monoclinic HfO₂ (P2₁/c), defect pair of a hydrogen interstitial and a tungsten atom occupying a hafnium lattice site (Hᵢ–W(Hf)), net spin 2 μB at charge -1 and 1 μB at charge -2, in a metastable form at charge -2 by DFT-HSE06 (remark: from an extrapolated curve; such barriers missed their lab check, and real ones can be far lower) → classical e⁻ capture barrier (CCD curve crossing, q_initial = -1) 0.21 eV, electron capture barrier from Marcus theory (initial charge state -1) 0.22 eV
gas-phase adduct of InF₃ with CH₃CH₂OH preceding protonolysis to In(CH₃CH₂O)F₂ and HF, singlet by PBE0-D3(BJ)//ωB97X-D3(BJ) (remark: not checked against measurements) → enthalpy at 298 K with respect to the infinitely separated reactants -110.5 kJ/mol
amorphous In-Ga mixed oxide with a molar In-to-Ga ratio of 3:1, In atom (bonded to 5 O; to 6 O without the defect; 3.83 Å from the defect) at interstitial H (charge +1; as a hydroxyl; nearest metals Ga at 2.2 Å, In at 2.6 Å, In at 3.0 Å, Ga at 3.1 Å and In at 3.2 Å) by LAK on r2SCAN geometries (remark: such values missed their lab check, which had only other elements; a learned potential made the glass) → C_Q(¹¹⁵In) 209 MHz
β-phase Ga₂O₃ (010) facet with a hydroxyl layer of 5.8 terminally bound and 5.8 bridge-bonded OH per nm², C atom (in CH3Ga; bonded to 3 H and Ga) of the adsorbed product of the step O-H* + O-GaMe2* → (O)2GaMe* + CH4 (earlier: GaMe3 binds at O-H and loses Me as CH4), coverage 0.73 per nm² by r2SCAN on r2SCAN+rVV10 geometries (remark: the product may have lower forms) → Bader charge on C in the ground state -0.43 e, atoms-in-molecules (AIM) charge on C with the core vacancy present and its charge counted -1.20 e, ΔN_Bader of the adsorbate (core-hole state minus ground state, overestimates charge transfer) 0.21
(110) surface of molybdenum with a 2×1 superstructure of oxygen in threefold hollows at half-monolayer coverage, C atom (in C8H21N2Si; bonded to 3 H and C; one of 6 alike) of reacted SiH2(NHtBu)2 (split into C8H21N2Si (on O) and H (on Mo)), coverage 0.55 per nm² by r2SCAN on r2SCAN+rVV10 geometries (remark: other products may be lower) → Bader charge on C in the ground state 0.00 e, atoms-in-molecules (AIM) charge on C with the core vacancy present and its charge counted -1.13 e, ΔN_Bader of the adsorbate (core-hole state minus ground state, overestimates charge transfer) 0.23, difference between the highest and lowest initial-state C 1s shifts of like atoms 0.33 eV
wurtzite ZnO (P63mc), Cu on Zn's site next to N on O's site, charge -1, spin 1/2, about C3v symmetry, nucleus: N with 1 Cu at 1.87 Å and 3 Zn at 1.92 Å, part of the defect, 1.87 Å from the atom with the most spin by PBEsol on HSE06 geometries → a_iso(¹⁴N) 16.6 MHz, ¹⁴N dipolar HFCC A_dip (A∥ = A_iso + 2A_dip) 11.7 MHz, ¹⁴N quadrupole coupling constant e²qQ/h 1.74 MHz, Voronoi atomic spin population ρ 0.259 electrons
gas-phase reaction between MoBr₄ and SiCl₂ yielding the insertion product Mo(SiBrCl₂)Br₃ by PW6B95-D3(BJ)//ωB97X-D3(BJ) (remark: the same calculation in ωB97M-V missed its lab check on transition metals' reaction enthalpies) → enthalpy of reaction at 298 K -145.3 kJ/mol
Q³ α-cristobalite SiO₂(101) surface (4.9 SiOH nm⁻²), band of the Si-O stretch of OH bonded to Si (mixed with the bend of OH bonded to Si; motion of the slab's own bonds; one mode per cell) at the reacting site before the step Hf-O-H* + Hf(NMe2)4 → Hf-O-Hf(NMe2)3* + HNMe2 (earlier: HfCl4 binds at O-H and loses Cl as HCl, then H2O replaces the grafted group's Cl with OH, releasing HCl (three times)), 1.6 nm² cell by DFT-PBEsol (remark: such values missed their lab check in r2SCAN+rVV10) → vibrational frequency in the harmonic approximation 940 cm-1
(111) CaF₂ surface, reaction Ca* + 2 F* + 2 CO(g) → Ca vacancy + CaF2(CO)2(g) at a top Ca atom (originally bonded to 7 F), 1.52 nm² cell by ωB97M-V//r2SCAN+rVV10 (remark: not checked against measurements) → overall reaction energy, normalised to the number of atoms removed 6.03 eV
the reaction CH2CHC* → CHCHC* + H* on Ir(100) by RPBE//rev-vdW-DF2 (remark: not checked against measurements) → reaction energy at infinite separation of the adsorbed species -0.09 eV
substitutional Ti on the Al sublattice at the Al₃Sc(111)/bilayer graphene coincidence interface, one solute atom per 0.87 nm², matched at 3:16 surface cells, rotated by 30°, graphene strained by 1.8% and 1.8% by r2SCAN+rVV10 (remark: not checked against measurements; an idealized interface, with no sites tried inside the graphene) → free-surface segregation energy (substitutional, bulk Al₃Sc reference, solute on the Al₃Sc fracture face, negative = binding) 0.05 eV
monoclinic ZrO₂, defect pair of a tantalum atom occupying a zirconium lattice site and a calcium atom occupying a zirconium lattice site (TaZr–CaZr), charge -2, spin 1/2, about C1 symmetry, nucleus: Zr with 7 O at 1.98 to 2.34 Å, 3.9 Å from the atom with the most spin by r2SCAN on HSE06 geometries (remark: not checked against measurements) → ⁹¹Zr quadrupole coupling constant C_Q -33.6 MHz
hexagonal C1 Si1 (P6₃mc), O on C's site at the Si core of the basal 90° Shockley partial, 4H polytype, Burgers vector 1/3⟨1-100⟩, line along ⟨11-20⟩, glide plane (0001), core structure: glide set, with the single-period reconstruction, one defect per 12.3 Å of line by DFT-r2SCAN → O nearest-neighbour distance at the dislocation core (q = +1) 1.77 angstrom, Löwdin atomic charge of O at the dislocation core (defect charge state +1) -0.72 e, Hirshfeld moment on the O atom at the dislocation core (q = +1) 0.03 Bohr magnetons, core-centre distance of the minimum-energy site, charge +1 2.1 angstrom, percentage excess in Voronoi volume, in the pristine core, at its preferred site in charge state +1 0.5 %
amorphous In-Ga-Zn oxide (In:Ga:Zn = 1:2:1), interstitial H (charge +1) by DFT-r2SCAN (remark: not checked against measurements; a learned potential made the glass; without the cell's charged background, about 0.2 eV higher per unit of positive charge; with the core hole its sign may differ; some sites include a lasting rearrangement of the glass) → O 1s core-level shift ΔE_B in the initial-state approximation, averaged over O within 4 Å of the defect excluding hydroxyl groups and referenced to those atoms without the defect (mean value for 32 sites) 0.11 eV, initial-state O 1s core-electron binding energy shift (ΔCEBE) from the same atoms in the defect-free host, averaged over non-hydroxyl O within 4 Å of the defect, minimum of 32 sites sampled -0.02 eV, initial-state O 1s core-level shift (CLS) in binding energy, averaged over non-OH O within a 4 Å radius of the defect versus the same atoms in the pristine host, highest among 32 defect sites 0.26 eV
GaAs(110) surface without adsorbates, reaction H2O(g) → OH* + H* (dissociative adsorption; OH goes to the Ga atom and H to the As atom) at two bonded surface atoms (bare Ga and bare As), 1.35 nm² cell by transition-state theory on rev-vdW-DF2//r2SCAN+rVV10 (remark: r2SCAN+rVV10 missed its lab check on barriers) → log10 of the reaction rate per free site in s⁻¹ from the gas at 1 Torr and 400 °C -1.7, log10 of the reaction rate per free site in s⁻¹ from the gas at 1 Torr and 550 °C -0.9, log10 of the reaction rate per free site in s⁻¹ from the gas at 1 Torr and 700 °C -0.3, log10 of the rate constant in s⁻¹ from the adsorbed state at 400 °C 3.4, log10 of the rate constant in s⁻¹ from the adsorbed state at 550 °C 5.2, log10 of the rate constant in s⁻¹ from the adsorbed state at 700 °C 6.4
single Ru atom on suspended 1H-MoS₂ monolayer with three S-column vacancies surrounding a single ring by HSE06+rVV10 on r2SCAN+rVV10 geometries (remark: not checked against measurements; assumes that the spin changes freely; leaving the opening costs more) → activation energy for penetration of the sheet from its lowest-energy site 1.09 eV